Simulation summary

r²SCAN+rVV10 run on hydroxylated wurtzite ZnO(10-10), with 3.0 terminal OH, 3.0 bridging OH and 3.0 H2O per nm², reaction O-H* + BCl3 → O-BCl2* + HCl (first ligand exchange), 1.34 nm² cell (remark: other bonds change too; the saddle covers only part of the step) finished: zero-point vibrational energy (ZPVE) correction to the barrier height, measured from the adsorbed state = 0.01 eV, ZPE correction to the transition state energy, referenced to the separated reactants = 0.02 eV
r²SCAN+rVV10 run on hydroxylated α-cristobalite SiO2(101) (single silanols, 4.9 OH/nm²), reaction O-AlEt2* + N2H4 → O-AlEt(NHNH2)* + C2H6 (co-reactant's ligand exchange; following O-H* + AlEt3 → O-AlEt2* + C2H6; the grafted Al is bonded to one O and one OH of the surface), simulation cell of area 1.63 nm² finished: ΔZPE (adsorbed reactants → transition state) = -0.11 eV, ZPE correction to the TS energy (relative to separated reactants) = -0.06 eV, zero-point energy correction to the reaction energy (separated reactants to separated products) = 0.00 eV
r²SCAN+rVV10 run on Si(100)(2×1) with two Br atoms per dimer (one on each Si), etch step (*Si)2(*SiBr)SiBr + H2O(g) + H2O(g) → (*Si)2(*SiBr)Si(OH) + HBr(g) + H2O(g) (H2O replacing Br, with a second H2O as the proton's relay), in-plane cell area of 1.18 nm² finished: ZPE correction to Ea (adsorbed state → TS) = 0.02 eV, zero-point energy correction to the TS energy with respect to the isolated reactants = 0.14 eV, ΔZPE for co-adsorption of both molecules prior to reaction = 0.12 eV, zero-point energy correction to the reaction energy from separated reactants to separated products = -0.07 eV
r²SCAN+rVV10 run on chlorinated α-Al2O3(0001), with 5.1 terminal Cl and 5.1 bridging OH per nm², reaction O-H* + ZrCp(NMe2)3 → O-Zr(C5H5)(NMe2)2* + HNMe2 (first ligand exchange), 1.37 nm² cell (remark: the saddle covers only a later part of the step) finished: ZPVE correction to the energy barrier, referenced to an intermediate = -0.04 eV, ZPE correction to the transition state energy, referenced to the separated reactants = 0.07 eV
r²SCAN+rVV10 run on Ge(100)(2×1) with two H atoms per dimer (one on each Ge), etch step (*Ge)2(*GeH)Ge(NH2) + H2O(g) → (*Ge)2Ge(NH2)(OH) + *GeH2 (H2O breaking the Ge-Ge dimer bond), in-plane cell area of 1.28 nm² finished: ZPE correction to Ea (adsorbed state → TS) = -0.05 eV, zero-point energy correction to the TS energy with respect to the isolated reactants = 0.04 eV, ZPE correction to E_ads (before reaction) = 0.09 eV, ZPE correction to ΔE_rxn (product relative to separated reactants) = -0.02 eV
r²SCAN+rVV10 run on H-saturated Si(001)-(2×1) surface, reaction GeH3(g) + H* → GeH4(g) (abstraction by a radical) at a surface Ge atom next to Si, simulation cell of area 2.36 nm² finished: ΔZPE (adsorbed reactants → transition state) = -0.03 eV, ZPE correction to the TS energy (relative to separated reactants) = 0.00 eV, ZPE correction to E_ads (before reaction) = 0.03 eV, zero-point energy correction to the reaction energy (separated reactants to separated products) = 0.06 eV
r²SCAN+rVV10 run on β-Si3N4(0001) with NH2 and NH coverages of 6.0 and 6.0 nm⁻², etch step (*N)2(*NH)SiBr + HF(g) + H2O(g) → (*N)2SiBrF···*NH2 + H2O(g) (HF adding across the Si-N back bond (to *NH), with H2O as the proton's relay), in-plane cell area of 1.50 nm² (remark: a proton is already shared or passed in the adsorbed state) finished: ZPE correction to Ea (adsorbed state → TS) = -0.15 eV, ΔZPE for co-adsorption of both molecules prior to reaction = 0.21 eV